Relaxed structures from a DFT study of interstitial Ru in GaAlSb2 (P-4m2)

They can include metastable forms and reference structures, such as a clean host or a free molecule. Learned potentials proposed many of the starting structures, and made any amorphous part.

A periodic cell (Al24Ga24RuSb48, atomic moments summing to 1.8 μB), relaxed in r2SCAN+rVV10 with forces of up to 0.12 eV/Å left:
97
Lattice="8.6766 0 -12.2576 4.3383 13.0149 -6.1288 8.6766 4.3383 12.2576" pbc="T T T"
Sb 10.847 8.682 -13.784
Sb 10.83 13.016 -13.773
Sb 15.182 13.018 -13.771
Ga 8.674 0.002 -12.254
Ga 13.021 8.679 -12.264
Ga 12.998 13.012 -12.26
Sb 8.656 2.198 -10.733
Sb 8.676 6.507 -10.74
Sb 13.011 6.51 -10.741
Sb 8.674 10.839 -10.737
Sb 13.008 10.845 -10.735
Sb 17.351 15.188 -10.734
Al 10.84 2.148 -9.217
Al 10.845 6.496 -9.196
Al 10.839 10.842 -9.19
Al 15.18 10.848 -9.197
Sb 6.507 4.337 -7.654
Sb 10.845 4.316 -7.669
Sb 6.504 8.666 -7.665
Sb 10.844 8.668 -7.658
Sb 15.176 8.676 -7.658
Sb 6.502 13.014 -7.692
Sb 15.179 13.015 -7.654
Sb 10.832 13.015 -7.647
Ga 8.682 4.331 -6.136
Ga 13.008 4.335 -6.139
Ga 8.667 8.66 -6.147
Ga 13.011 8.671 -6.129
Ga 8.665 13.015 -6.128
Ga 13.009 13.014 -6.129
Ga 17.35 13.014 -6.131
Sb 4.333 2.175 -4.607
Sb 8.672 2.166 -4.607
Sb 4.34 6.508 -4.611
Sb 8.673 6.5 -4.612
Sb 13.013 6.5 -4.609
Sb 4.324 10.823 -4.602
Sb 8.682 10.819 -4.608
Sb 13.009 10.844 -4.61
Sb 17.346 10.845 -4.613
Ru 6.49 13.012 -4.608
Sb 13.011 15.185 -4.609
Sb 17.346 15.181 -4.606
Al 6.501 2.171 -3.066
Al 10.842 2.168 -3.067
Al 6.507 6.519 -3.067
Al 10.843 6.509 -3.07
Al 15.182 6.509 -3.066
Al 15.178 10.849 -3.071
Al 6.505 10.868 -3.083
Al 10.847 10.851 -3.06
Al 19.519 10.86 -3.078
Al 10.849 15.177 -3.058
Al 15.178 15.186 -3.065
Al 19.51 15.195 -3.057
Sb 6.51 4.344 -1.533
Sb 10.845 4.34 -1.528
Sb 15.186 4.34 -1.516
Sb 2.169 4.352 -1.539
Sb 6.507 8.697 -1.539
Sb 10.845 8.676 -1.527
Sb 15.179 8.68 -1.531
Sb 10.854 13.014 -1.522
Sb 15.184 13.016 -1.527
Ga 8.676 4.338 -0.003
Ga 13.01 4.336 0.004
Ga 4.334 4.351 -0.021
Ga 8.671 8.678 -0.01
Ga 13.013 8.672 -0.003
Ga 17.358 8.691 -0.022
Ga 8.691 13.017 -0.002
Ga 13.021 13.012 0
Ga 17.355 13.013 -0.006
Sb 4.346 2.195 1.523
Sb 8.67 6.51 1.516
Sb 13.006 6.506 1.524
Sb 8.671 10.845 1.517
Sb 13.008 10.842 1.519
Sb 13.009 15.181 1.52
Al 6.503 6.506 3.058
Al 10.836 6.511 3.062
Al 15.17 6.5 3.073
Al 10.839 10.845 3.06
Al 15.18 10.835 3.052
Al 10.845 15.185 3.066
Al 15.179 15.167 3.057
Sb 6.505 4.338 4.602
Sb 10.841 4.342 4.602
Sb 10.841 8.679 4.603
Sb 10.841 13.013 4.601
Ga 8.674 4.337 6.126
Ga 13.001 4.338 6.138
Ga 8.67 8.676 6.122
Ga 13.014 8.678 6.123
Ga 13.02 13.006 6.113
Sb 8.671 6.508 7.646
Al 10.839 6.525 9.186

A periodic cell (Al24Ga24RuSb48, charge -2), relaxed in r2SCAN+rVV10:
97
Lattice="8.6766 0 -12.2576 4.3383 13.0149 -6.1288 8.6766 4.3383 12.2576" pbc="T T T"
Sb 10.934 8.78 -13.816
Sb 10.844 13.044 -13.791
Sb 15.189 13.007 -13.755
Ru 9.73 6.501 -12.996
Ga 13.04 8.711 -12.26
Ga 13.005 13.01 -12.251
Ga 8.697 13 -12.238
Sb 12.973 6.505 -10.768
Sb 8.729 2.193 -10.718
Sb 8.729 10.825 -10.721
Sb 13.032 10.857 -10.702
Sb 17.364 15.177 -10.705
Sb 8.615 6.525 -10.541
Al 6.533 2.2 -9.202
Al 10.876 2.161 -9.168
Al 6.535 10.817 -9.206
Al 10.865 10.848 -9.153
Al 15.19 10.853 -9.154
Al 15.174 15.18 -9.182
Al 10.849 6.523 -9.142
Sb 6.511 12.985 -7.663
Sb 6.476 4.339 -7.625
Sb 10.864 4.331 -7.63
Sb 6.483 8.674 -7.631
Sb 10.891 8.69 -7.6
Sb 15.124 8.666 -7.637
Sb 10.88 13.014 -7.614
Sb 15.135 13.027 -7.626
Ga 17.33 13.019 -6.155
Ga 8.671 4.347 -6.134
Ga 13.016 4.338 -6.096
Ga 4.336 4.351 -6.057
Ga 4.342 8.664 -6.072
Ga 8.68 8.678 -6.139
Ga 8.683 13.001 -6.134
Ga 13.008 8.823 -5.996
Ga 13.004 12.879 -6.007
Sb 17.362 10.842 -4.688
Sb 4.33 2.148 -4.583
Sb 8.669 2.176 -4.608
Sb 8.689 6.511 -4.601
Sb 13.012 6.531 -4.615
Sb 8.692 10.839 -4.598
Sb 4.338 10.861 -4.59
Sb 13.013 15.161 -4.612
Sb 17.325 15.178 -4.614
Sb 4.325 6.513 -4.527
Sb 13.33 10.855 -4.346
Al 10.953 10.847 -3.162
Al 6.525 6.508 -3.053
Al 10.858 6.511 -3.057
Al 15.158 6.496 -3.058
Al 6.519 10.844 -3.056
Al 15.162 15.191 -3.058
Al 19.492 15.227 -3.094
Al 6.509 2.157 -3.042
Al 19.465 10.854 -3.049
Al 10.862 15.168 -3.046
Al 16.477 10.843 -2.163
Sb 2.279 4.248 -1.587
Sb 6.549 4.337 -1.513
Sb 10.854 4.342 -1.513
Sb 15.204 4.336 -1.504
Sb 15.147 8.623 -1.504
Sb 6.541 8.678 -1.507
Sb 10.834 8.705 -1.55
Sb 10.821 12.979 -1.536
Sb 15.135 13.058 -1.509
Ga 0.03 0.018 0.021
Ga 4.37 4.303 -0.006
Ga 8.694 4.33 0.024
Ga 13.026 4.339 0.005
Ga 8.701 8.677 0.009
Ga 12.984 8.665 -0.016
Ga 17.343 8.667 0.008
Ga 8.682 13.006 0.021
Ga 12.977 13.01 -0.011
Ga 17.318 13.02 0.015
Sb 4.361 2.148 1.54
Sb 8.674 6.509 1.546
Sb 13.017 6.509 1.53
Sb 12.973 10.837 1.509
Sb 13.018 15.174 1.525
Sb 8.676 10.839 1.552
Al 6.465 6.513 3.054
Al 10.855 6.508 3.084
Al 10.841 10.841 3.094
Al 15.087 10.842 3.099
Al 10.866 15.179 3.09
Sb 6.495 4.338 4.606
Sb 10.856 4.34 4.621
Sb 10.858 8.667 4.632
Sb 10.858 13.016 4.63
Ga 8.672 4.33 6.126
Ga 8.646 8.665 6.096
Sb 8.637 6.506 7.638
Al 10.803 6.455 9.162

A periodic cell (Al24Ga24RuSb48, charge -1, atomic moments summing to 0.7 μB), relaxed in r2SCAN+rVV10:
97
Lattice="8.6766 0 -12.2576 4.3383 13.0149 -6.1288 8.6766 4.3383 12.2576" pbc="T T T"
Sb 10.979 8.79 -13.832
Sb 10.839 13.047 -13.772
Sb 15.195 13.002 -13.756
Ru 9.764 6.5 -13.003
Ga 13.014 13.012 -12.251
Ga 13.068 8.702 -12.236
Ga 8.68 12.975 -12.234
Sb 8.727 2.137 -10.695
Sb 12.995 6.5 -10.749
Sb 8.72 10.8 -10.704
Sb 13.036 10.859 -10.706
Sb 17.365 15.176 -10.706
Sb 8.646 6.434 -10.57
Al 6.522 2.192 -9.197
Al 10.887 2.157 -9.16
Al 6.518 10.832 -9.195
Al 10.87 10.842 -9.156
Al 15.198 10.856 -9.161
Al 10.874 6.515 -9.129
Sb 6.516 13.017 -7.666
Sb 10.866 4.325 -7.624
Sb 6.497 4.352 -7.648
Sb 6.473 8.69 -7.612
Sb 10.88 8.69 -7.599
Sb 15.13 8.676 -7.637
Sb 10.877 13.004 -7.615
Sb 15.13 13.031 -7.637
Ga 17.32 13.036 -6.167
Ga 4.342 4.33 -6.093
Ga 8.674 4.346 -6.129
Ga 13.025 4.334 -6.097
Ga 4.317 8.639 -6.059
Ga 8.676 8.677 -6.129
Ga 4.361 13.008 -6.124
Ga 8.684 13.003 -6.134
Ga 13.009 8.81 -6.003
Ga 13.005 12.881 -6.015
Sb 17.343 10.853 -4.698
Sb 4.352 2.141 -4.593
Sb 8.671 2.175 -4.609
Sb 8.689 6.508 -4.598
Sb 13.011 6.524 -4.617
Sb 4.341 10.846 -4.588
Sb 8.696 10.842 -4.599
Sb 13.01 15.161 -4.619
Sb 17.323 15.186 -4.622
Sb 4.334 6.467 -4.526
Sb 13.319 10.848 -4.365
Al 10.954 10.85 -3.162
Al 10.836 2.17 -3.058
Al 10.86 6.514 -3.056
Al 15.161 6.492 -3.067
Al 6.525 10.843 -3.056
Al 19.448 10.908 -3.086
Al 15.16 15.19 -3.073
Al 19.486 15.259 -3.106
Al 6.52 2.149 -3.039
Al 6.531 6.505 -3.044
Al 10.873 15.171 -3.039
Al 16.481 10.828 -2.169
Sb 10.83 8.708 -1.551
Sb 2.228 4.242 -1.49
Sb 6.547 4.332 -1.515
Sb 10.849 4.344 -1.52
Sb 15.199 4.334 -1.513
Sb 15.127 8.628 -1.515
Sb 6.545 8.678 -1.506
Sb 10.825 12.98 -1.536
Sb 15.137 13.046 -1.532
Ga 17.339 13.04 -0.05
Ga 4.393 4.301 0.02
Ga 8.694 4.331 0.025
Ga 13.021 4.343 -0.006
Ga 17.262 8.613 0.043
Ga 8.704 8.676 0.012
Ga 12.97 8.669 -0.012
Ga 8.687 13.009 0.02
Ga 12.982 13.011 -0.013
Sb 4.37 2.141 1.548
Sb 8.68 6.507 1.545
Sb 13.018 6.508 1.523
Sb 8.68 10.841 1.544
Sb 12.98 10.842 1.506
Sb 13.019 15.177 1.52
Al 6.486 6.519 3.067
Al 10.859 6.501 3.079
Al 10.842 10.843 3.086
Al 15.094 10.876 3.093
Al 10.867 15.177 3.084
Sb 6.501 4.341 4.607
Sb 10.852 4.33 4.618
Sb 10.856 8.667 4.62
Sb 10.851 13.012 4.628
Ga 8.673 4.333 6.126
Ga 8.65 8.666 6.093
Sb 8.644 6.513 7.636
Al 10.819 6.486 9.142

A periodic cell (Al24Ga24RuSb48, charge +1, atomic moments summing to 0.9 μB), relaxed in r2SCAN+rVV10:
97
Lattice="8.6766 0 -12.2576 4.3383 13.0149 -6.1288 8.6766 4.3383 12.2576" pbc="T T T"
Al 10.858 10.891 -15.314
Sb 10.868 8.694 -13.808
Sb 10.834 13.026 -13.757
Sb 15.185 13.018 -13.709
Ga 8.707 4.342 -12.286
Ga 13.017 8.67 -12.26
Ga 12.983 13.019 -12.222
Sb 8.691 6.504 -10.753
Sb 8.683 10.84 -10.753
Sb 8.708 2.156 -10.739
Sb 13.004 6.494 -10.735
Sb 13.012 10.834 -10.726
Sb 17.353 15.199 -10.719
Al 6.514 2.146 -9.191
Al 10.84 6.512 -9.185
Al 10.838 10.834 -9.195
Al 15.184 10.851 -9.189
Al 10.837 2.14 -9.142
Sb 6.509 13.018 -7.751
Sb 6.526 4.334 -7.675
Sb 10.851 4.336 -7.652
Sb 6.506 8.663 -7.697
Sb 15.171 8.677 -7.661
Sb 10.861 13.012 -7.66
Sb 10.831 8.682 -7.634
Sb 15.184 13.02 -7.649
Ga 8.664 13.007 -6.205
Ga 8.678 4.34 -6.131
Ga 13.021 4.337 -6.131
Ga 4.374 8.691 -6.15
Ga 8.634 8.67 -6.144
Ga 13.011 8.673 -6.124
Ga 13.022 13.014 -6.117
Ga 17.354 13.018 -6.126
Sb 4.344 2.188 -4.624
Sb 8.672 2.183 -4.589
Sb 4.351 6.526 -4.617
Sb 8.666 6.51 -4.601
Sb 13.007 6.503 -4.608
Sb 12.998 10.842 -4.604
Sb 17.337 10.845 -4.619
Sb 4.377 10.891 -4.613
Sb 8.638 10.867 -4.611
Ru 6.502 13.02 -4.579
Sb 12.998 15.184 -4.602
Sb 17.365 15.187 -4.606
Al 6.495 2.181 -3.061
Al 10.844 2.176 -3.054
Al 6.501 6.509 -3.05
Al 10.84 6.512 -3.067
Al 15.183 6.518 -3.08
Al 15.177 10.844 -3.065
Al 10.83 10.874 -3.057
Al 19.518 10.874 -3.102
Al 10.826 15.149 -3.058
Al 15.183 15.188 -3.071
Al 6.508 10.88 -3.013
Sb 2.164 4.357 -1.574
Sb 6.493 4.334 -1.502
Sb 10.84 4.346 -1.52
Sb 15.171 4.349 -1.535
Sb 6.514 8.685 -1.517
Sb 10.835 8.687 -1.538
Sb 15.189 8.671 -1.522
Sb 10.852 13.012 -1.502
Sb 15.192 13.018 -1.536
Ga 4.29 4.331 -0.018
Ga 8.673 4.34 0.008
Ga 13.009 4.341 0.007
Ga 8.686 8.684 0.009
Ga 13.012 8.682 -0.015
Ga 8.71 13.021 0.039
Ga 13.034 13.01 -0.005
Ga 17.369 13.015 -0.028
Sb 4.293 2.132 1.517
Sb 8.681 6.512 1.524
Sb 13.026 6.516 1.513
Sb 8.685 10.847 1.541
Sb 13.009 10.844 1.512
Sb 13.003 15.183 1.499
Al 15.188 10.826 3.029
Al 15.179 15.154 3.015
Al 6.505 6.507 3.054
Al 10.856 6.515 3.059
Al 10.858 10.857 3.077
Al 10.854 15.184 3.064
Sb 6.49 4.329 4.577
Sb 10.836 4.343 4.592
Sb 10.849 8.681 4.6
Sb 10.854 13.032 4.621
Ga 8.662 4.332 6.101
Ga 12.989 4.345 6.131
Ga 8.67 8.681 6.108
Ga 13.027 8.693 6.105
Sb 8.659 6.507 7.618
Al 10.836 6.541 9.139
Ga 8.691 4.358 12.18

A periodic cell (Al12Ga12RuSb24, atomic moments summing to 1.4 μB), relaxed in r2SCAN+rVV10 with forces of up to 0.10 eV/Å left:
49
Lattice="-4.3383 -8.6766 -6.1288 4.3383 -8.6766 6.1288 -8.6766 4.3383 6.1288" pbc="T T T"
Al -2.273 -10.821 -3.134
Al -2.273 -6.502 -3.144
Al -6.612 -6.391 -3.049
Sb -2.252 -13.009 -1.618
Sb -6.582 -8.658 -1.571
Sb -2.235 -8.659 -1.603
Sb -2.266 -4.331 -1.608
Sb -6.534 -4.241 -1.523
Ga -4.385 -8.681 -0.066
Ga -0.075 -8.686 -0.053
Ga -0.106 -4.364 -0.074
Ga -8.689 -4.314 -0.007
Ga -4.365 -4.319 -0.012
Sb -0.116 -15.158 1.42
Sb -0.099 -2.149 1.408
Ga -2.221 0.006 1.399
Sb -4.356 -10.852 1.46
Sb -0.08 -10.85 1.461
Sb -8.76 -6.504 1.468
Sb -4.405 -6.519 1.479
Sb -0.092 -6.515 1.458
Sb -8.759 -2.139 1.476
Sb -4.412 -2.195 1.569
Al -6.542 -10.823 2.965
Al -2.212 -10.766 3.046
Al 2.097 -10.845 2.98
Al -2.241 -6.561 3.037
Al -6.584 -6.512 3.006
Al -2.241 -2.276 3.104
Al -6.61 -2.186 3.051
Sb -6.415 -13 4.476
Sb -6.54 -8.683 4.531
Sb 2.097 -8.646 4.489
Sb -6.584 -4.362 4.562
Sb -2.204 -4.421 4.611
Sb -6.594 -0.004 4.564
Sb -2.051 -8.645 4.676
Ga -4.334 -8.678 6.025
Ga -8.739 -8.643 6.016
Ga -4.406 -4.353 6.084
Ga -0.028 -4.395 6.11
Ga -4.422 0.005 6.082
Ru 0.099 -8.744 6.18
Sb -0.095 -6.58 7.622
Sb -4.414 -6.526 7.587
Sb -4.39 -2.171 7.576
Al -2.264 -6.533 9.142
Al -6.57 -2.144 9.083
Ga -4.281 -4.304 11.991

A periodic cell (Al12Ga12RuSb24, charge -1, atomic moments summing to 0.9 μB), relaxed in r2SCAN+rVV10:
49
Lattice="-4.3383 -8.6766 -6.1288 4.3383 -8.6766 6.1288 -8.6766 4.3383 6.1288" pbc="T T T"
Al -6.543 -6.418 -3.08
Al -2.188 -10.92 -3.045
Al -2.18 -6.535 -3.03
Sb -6.58 -4.223 -1.554
Sb -2.148 -13.093 -1.526
Sb -2.131 -8.732 -1.535
Sb -6.547 -8.556 -1.509
Sb -2.245 -4.375 -1.484
Ga -4.348 -12.96 -0.034
Ga -4.318 -8.593 -0.037
Ga -8.717 -4.31 0.023
Ga -4.476 -4.21 0.006
Ga -0.009 -0.114 0.05
Ga -0.221 -4.593 0.281
Sb -0.012 -15.276 1.545
Sb 0.03 -10.989 1.536
Sb -4.298 -10.776 1.482
Sb 0.238 -6.845 1.525
Sb -8.69 -6.493 1.528
Sb -4.317 -6.425 1.479
Ru -2.437 -4.044 1.521
Sb -8.706 -2.123 1.519
Sb -4.469 -1.992 1.538
Sb -0.07 -2.248 1.602
Al -1.988 -6.235 2.785
Al -6.447 -10.833 3.05
Al -6.475 -6.507 3.026
Al -2.152 -10.708 3.051
Al -6.586 -2.086 3.133
Al -2.279 -2.009 3.07
Sb -2.18 -8.441 4.459
Sb -6.46 -4.346 4.539
Sb -2.176 -4.219 4.533
Sb -6.534 -13.001 4.611
Sb -6.491 -8.668 4.588
Sb 2.183 -8.744 4.648
Sb -6.69 0.035 4.74
Ga -8.655 -8.799 6.136
Ga -4.286 -8.643 6.082
Ga -0.065 -8.574 6.063
Ga -8.596 -4.571 6.062
Ga -4.312 -4.347 6.104
Ga -4.407 0.029 6.119
Sb -4.335 -6.501 7.65
Sb -0.043 -6.446 7.645
Sb -4.257 -2.164 7.622
Al -6.481 -6.564 9.224
Al -2.193 -6.524 9.24
Al -6.35 -2.273 9.232

A periodic cell (Al24Ga24RuSb48, charge +1, atomic moments summing to 0.9 μB), relaxed in r2SCAN+rVV10 with forces of up to 0.12 eV/Å left:
97
Lattice="8.6766 0 -12.2576 4.3383 13.0149 -6.1288 8.6766 4.3383 12.2576" pbc="T T T"
Sb 10.832 8.668 -13.781
Sb 10.844 13.017 -13.779
Sb 15.19 13.013 -13.791
Ga 13.013 8.673 -12.251
Ga 13.024 13.015 -12.266
Ga 8.667 8.635 -12.245
Sb 8.663 2.176 -10.751
Sb 8.655 10.837 -10.757
Sb 17.373 15.178 -10.763
Sb 8.677 6.508 -10.702
Sb 13.024 6.504 -10.737
Sb 13.007 10.851 -10.741
Al 6.515 2.171 -9.186
Al 10.841 2.163 -9.209
Al 10.865 6.496 -9.189
Al 6.512 10.836 -9.183
Al 10.831 10.833 -9.216
Al 15.157 10.844 -9.183
Al 15.204 15.182 -9.217
Al 6.529 6.505 -9.141
Sb 10.836 4.324 -7.663
Sb 10.829 8.673 -7.667
Sb 15.19 8.659 -7.673
Sb 10.826 13.011 -7.68
Sb 15.194 13.025 -7.658
Sb 6.51 4.328 -7.626
Sb 6.502 8.685 -7.625
Sb 6.499 13.009 -7.647
Ga 13.023 4.306 -6.184
Ga 13.01 8.642 -6.179
Ga 13.004 13.053 -6.179
Ga 4.331 4.334 -6.12
Ga 8.687 4.335 -6.11
Ga 4.329 8.679 -6.111
Ga 8.681 8.67 -6.115
Ga 8.678 13.009 -6.136
Ga 17.338 13.016 -6.101
Sb 13.018 6.484 -4.659
Sb 13.018 10.851 -4.689
Sb 13.01 15.218 -4.658
Sb 4.314 2.164 -4.609
Sb 8.681 2.164 -4.602
Sb 4.334 6.511 -4.598
Sb 8.694 6.513 -4.585
Sb 8.682 10.849 -4.6
Sb 17.343 10.836 -4.595
Sb 4.32 10.856 -4.599
Sb 17.328 15.185 -4.574
Al 6.495 2.164 -3.086
Al 2.166 6.493 -3.058
Al 6.511 6.507 -3.065
Al 10.892 6.522 -3.084
Al 15.139 6.508 -3.076
Al 6.5 10.846 -3.072
Al 15.146 10.826 -3.118
Al 10.885 10.858 -3.126
Al 10.877 15.169 -3.099
Al 15.129 15.167 -3.073
Al 19.507 15.182 -3.053
Ru 13.008 10.854 -1.619
Sb 2.149 4.333 -1.512
Sb 6.483 4.335 -1.542
Sb 10.86 4.348 -1.548
Sb 15.163 4.345 -1.519
Sb 6.51 8.684 -1.526
Sb 10.885 8.725 -1.532
Sb 15.13 8.694 -1.511
Sb 10.876 12.989 -1.536
Sb 15.128 12.967 -1.531
Ga 8.669 4.374 -0.059
Ga 4.332 4.328 0.006
Ga 12.999 4.329 0.008
Ga 17.341 4.336 -0.009
Ga 8.674 8.737 0.007
Ga 17.338 8.708 0.014
Ga 8.68 12.985 0
Ga 17.347 17.348 -0.014
Ga 13 8.693 0.083
Ga 12.996 13.004 0.074
Sb 4.342 2.16 1.527
Sb 8.696 6.533 1.482
Sb 13.006 6.5 1.547
Sb 13.006 15.195 1.546
Sb 8.665 10.863 1.555
Sb 13.003 10.854 1.621
Al 6.53 6.496 3.032
Al 10.828 6.496 3.071
Al 10.808 10.843 3.118
Al 10.828 15.178 3.079
Sb 6.528 4.32 4.575
Sb 10.829 4.321 4.606
Sb 10.83 8.659 4.624
Sb 10.832 13.022 4.636
Ga 8.665 4.337 6.133
Ga 8.659 8.66 6.137
Sb 8.653 6.504 7.673
Al 10.829 6.499 9.202

A periodic cell (Al12Ga12RuSb24, charge +1, atomic moments summing to 0.8 μB), relaxed in r2SCAN+rVV10 with forces of up to 0.13 eV/Å left:
49
Lattice="-4.3383 -8.6766 -6.1288 4.3383 -8.6766 6.1288 -8.6766 4.3383 6.1288" pbc="T T T"
Ru -5.034 -8.662 -3.538
Al -6.555 -6.663 -3.253
Sb -6.552 -4.496 -1.586
Sb -2.201 -13.055 -1.515
Sb -2.206 -8.689 -1.525
Sb -2.189 -4.298 -1.541
Sb -6.38 -8.682 -1.308
Ga -4.393 -4.386 -0.057
Ga -0.02 -8.67 -0.016
Ga -8.713 -4.351 -0.043
Ga -0.217 0.002 0.087
Ga -4.226 -8.697 0.193
Sb -4.399 -2.178 1.42
Sb -0.021 -10.855 1.522
Sb -8.616 -6.5 1.506
Sb 0.007 -6.483 1.514
Sb -8.645 -2.186 1.49
Sb 0.131 -15.014 1.586
Sb -4.338 -10.916 1.611
Sb -4.283 -6.459 1.569
Sb 0.153 -2.313 1.59
Al -2.208 -1.987 2.87
Al -6.497 -2.198 3.03
Al -6.535 -10.888 3.108
Al -2.157 -10.923 3.098
Al -10.721 -6.55 3.112
Al -6.47 -6.5 3.064
Al -2.129 -6.423 3.089
Al -10.744 -2.153 3.105
Sb -2.215 -8.67 4.54
Sb -2.18 -4.175 4.525
Sb -6.495 0.003 4.529
Sb -6.488 -8.682 4.583
Sb 2.09 -8.671 4.564
Sb -6.519 -4.335 4.604
Sb -6.65 -13.027 4.707
Ga -8.686 -8.609 6.026
Ga -8.679 -0.038 6.025
Ga -4.335 -8.674 6.122
Ga -0.091 -8.66 6.077
Ga -4.321 -4.325 6.078
Ga -0.059 -4.292 6.092
Ga -4.384 -0.002 6.12
Sb -4.34 -6.488 7.609
Sb -0.093 -6.486 7.584
Sb -4.316 -2.184 7.634
Al -6.505 -6.497 9.139
Al -2.213 -6.454 9.192
Al -6.49 -2.158 9.15

A periodic cell (Al12Ga12RuSb24, charge +2), relaxed in HSE06:
49
Lattice="-4.3383 -8.6766 -6.1288 4.3383 -8.6766 6.1288 -8.6766 4.3383 6.1288" pbc="T T T"
Al -6.506 -6.566 -3.052
Al -2.19 -10.869 -2.994
Sb -2.198 -8.64 -1.552
Sb -6.474 -4.353 -1.58
Sb -2.185 -13.036 -1.485
Sb -6.582 -8.671 -1.481
Sb -2.173 -4.289 -1.51
Ga -8.63 -4.363 -0.067
Ga -4.41 -8.692 0.004
Ga -4.347 -4.35 0.013
Sb -4.359 -10.853 1.535
Sb -0.024 -10.853 1.525
Sb -8.756 -6.479 1.538
Sb -4.367 -6.518 1.516
Sb -0.048 -6.508 1.524
Sb -8.7 -2.219 1.501
Sb -4.348 -2.183 1.524
Sb 0.057 -15.216 1.553
Ru -10.858 -4.352 1.556
Sb 0.005 -2.116 1.556
Al -6.514 -10.822 3.1
Al -2.193 -10.828 3.061
Al 2.159 -10.823 3.055
Al -6.534 -6.466 3.064
Al -2.211 -6.517 3.078
Al 2.129 -6.494 3.063
Al -6.509 -2.235 3.082
Al -10.811 -2.12 3.105
Al -2.206 -2.142 3.118
Sb -6.567 -13.023 4.648
Sb -2.205 -8.684 4.615
Sb 2.072 -8.661 4.599
Sb -6.532 -8.646 4.579
Sb -6.476 -4.354 4.636
Sb -2.162 -4.343 4.597
Sb -6.543 -0.045 4.586
Ga -8.655 -8.676 6.118
Ga -4.389 -8.659 6.117
Ga 4.228 -8.674 6.094
Ga -8.651 -4.347 6.115
Ga -8.671 0.007 6.131
Ga -4.429 -0.029 6.148
Ga -0.069 -8.675 6.168
Ga -4.299 -4.34 6.156
Ga -0.023 -4.341 6.155
Sb -4.326 -6.51 7.688
Sb 0.001 -6.504 7.676
Sb -4.356 -2.18 7.701
Al -2.155 -6.545 9.232

A periodic cell (Al12Ga12RuSb24, charge +1, net moment 1 μB), relaxed in HSE06:
49
Lattice="-4.3383 -8.6766 -6.1288 4.3383 -8.6766 6.1288 -8.6766 4.3383 6.1288" pbc="T T T"
Al -2.194 -10.816 -2.97
Al -6.499 -6.553 -3.045
Al -2.153 -6.534 -2.988
Sb -2.169 -13.022 -1.49
Sb -6.558 -8.665 -1.47
Sb -6.491 -4.354 -1.546
Sb -2.166 -4.332 -1.497
Sb -2.193 -8.669 -1.436
Ga -8.706 -4.357 -0.099
Ga -4.343 -4.345 0.022
Ga 0.013 -4.325 0.019
Ga -4.397 -8.673 0.055
Ga 0.008 -8.673 0.059
Sb -4.347 -10.854 1.539
Sb -8.772 -6.475 1.528
Ru -10.872 -4.346 1.544
Sb -8.734 -2.218 1.502
Sb -4.352 -2.177 1.54
Sb 0.052 -15.213 1.558
Sb 0.001 -10.865 1.557
Sb -4.384 -6.497 1.554
Sb -0.026 -6.491 1.566
Sb 0.015 -2.12 1.564
Al -6.534 -10.819 3.031
Al 2.179 -10.857 3.078
Al -2.182 -10.844 3.075
Al -6.568 -6.455 3.07
Al -2.21 -6.505 3.091
Al 2.149 -6.498 3.09
Al -6.541 -2.224 3.067
Al -2.193 -2.129 3.112
Sb -6.541 -13.023 4.508
Sb -6.545 -8.661 4.553
Sb -2.189 -8.686 4.614
Sb 2.135 -8.682 4.608
Sb -6.526 -4.339 4.639
Sb -2.167 -4.329 4.604
Sb -6.556 -0.022 4.559
Ga -8.651 -8.68 6.134
Ga -4.397 -8.686 6.092
Ga -4.332 -4.34 6.135
Ga -0.009 -4.34 6.146
Ga -4.435 -0.002 6.123
Ga -0.027 -8.687 6.151
Sb -4.35 -6.53 7.641
Sb 0.02 -6.517 7.654
Sb -4.381 -2.166 7.656
Al -2.169 -6.549 9.154
Ga -4.346 -4.335 12.201

A periodic cell (Al12Ga12RuSb24, net moment 2 μB), relaxed in HSE06 with forces of up to 0.13 eV/Å left:
49
Lattice="-4.3383 -8.6766 -6.1288 4.3383 -8.6766 6.1288 -8.6766 4.3383 6.1288" pbc="T T T"
Al -6.517 -6.513 -3.047
Sb -2.174 -12.995 -1.544
Sb -6.518 -8.677 -1.524
Sb -2.155 -8.67 -1.523
Sb -2.172 -4.36 -1.545
Sb -6.515 -4.337 -1.523
Ga -0.009 -17.342 0.01
Ga -4.33 -13.014 0.006
Ga -4.343 -8.68 -0.003
Ga -8.69 -4.347 0.001
Ga -4.332 -4.346 0.002
Sb -0.015 -15.146 1.53
Sb -4.336 -10.843 1.526
Sb 0.008 -10.846 1.538
Sb -8.67 -6.536 1.527
Sb -4.33 -6.513 1.527
Sb 0.008 -6.499 1.532
Ru -10.871 -4.347 1.498
Sb -8.665 -2.161 1.527
Sb -4.331 -2.175 1.522
Sb -0.009 -2.184 1.532
Al -10.847 -2.191 3.045
Al -6.5 -10.836 3.066
Al -2.171 -10.844 3.067
Al -10.842 -6.484 3.053
Al -6.498 -6.499 3.064
Al -2.163 -6.505 3.065
Al 2.175 -6.5 3.071
Al -6.496 -2.196 3.069
Al -2.173 -2.159 3.079
Sb -6.525 -13.025 4.558
Sb -6.508 -8.67 4.586
Sb -2.165 -8.675 4.594
Sb 2.17 -8.676 4.602
Sb -6.494 -4.348 4.604
Sb -2.159 -4.335 4.595
Sb -6.506 -0.019 4.583
Ga -8.675 -8.654 6.11
Ga -4.345 -8.678 6.114
Ga -0.003 -8.68 6.136
Ga -8.652 -4.334 6.145
Ga -4.323 -4.346 6.136
Ga -8.673 -0.004 6.113
Ga -4.356 -0.026 6.125
Sb -4.336 -6.518 7.653
Sb 0.006 -6.512 7.655
Sb -4.333 -2.184 7.664
Al -6.498 -6.516 9.2
Al -2.164 -6.534 9.187
